{"formula": "reaction AlH(Me-amd)* → Al(Me-amd)* + H* on Al-terminated Ni2Al3(10-11)", "case": "Me-amd: N,N'-dimethylacetamidinate", "xc": "RPBE//rev-vdW-DF2", "remark": "this method puts whole depositions too far uphill", "reaction energy (each species adsorbed separately) [eV]": 0.33}